Computed values

DFT-r2SCAN gives HfTiIr₂Si₄ in Pm a V/N of 14.7 Å³/atom.
DFT-PBEsol gives Ag3In3Sn2 in Pm a V/N of 22.8 Å³/atom.
optB88-vdW predicts that TiPdSi₂ in P2₁/m has a V/N of 15.5 Å³/atom.
DFT-PBEsol predicts that tritin tetranitride in I4̄3d has a V/N of 14.6 Å³/atom.
PET-OMat-S (machine-learned potential) gives ordered In₀.₅Ga₀.₅Sb in P3m1 a V/N of 33.4 Å³/atom.
PET-OMat-S (machine-learned potential) predicts that ordered Si₀.₅Ge₀.₅ in R3̄m has a V/N of 21.9 Å³/atom.
DFT-r2SCAN gives TiV2RuO6 in R3 a V/N of 10.2 Å³/atom.
GFN1-xTB (tight binding) gives WMoS₃Se in P3m1 (remark: doubtful: it relaxed to a cell whose proportions differ from the given one's by over 8%) a V/N of 17.7 Å³/atom.
SevenNet-0 (machine-learned potential) gives RuCo₃Si₈ in R3̄m a V/N of 13.4 Å³/atom.
SCAN predicts that MgSnO3 in Pm-3m has a V/N of 12.6 Å³/atom.
PET-OMat-S+D3(BJ) (machine-learned potential) gives ordered Ga₀.₅Al₀.₅P in P3m1 (uniaxial strain ∥ [112̄0]: -3%) a V/N of 19.9 Å³/atom.
r2SCAN+D3(BJ) gives Ag₃Cu₃Sn₂ in Pm (uniaxial strain ∥ [001]: +1.6%) a V/N of 16.2 Å³/atom.
MACE-MPA-0 (machine-learned potential) gives Pb₃Zr₂TiO₉ in Pm a V/N of 14.7 Å³/atom.
rev-vdW-DF2 predicts that HfPd₄Te₅Se₅ in P3m1 has a V/N of 23.3 Å³/atom.
PET-OMat-S+D3(BJ) (machine-learned potential) predicts that InGa₂Sb₃ in C222 has a V/N of 30.8 Å³/atom.
r2SCAN+D3(BJ) predicts that WSeTe in P-3m1 (+2% biaxial strain in the (0001) plane) has a V/N of 23.6 Å³/atom.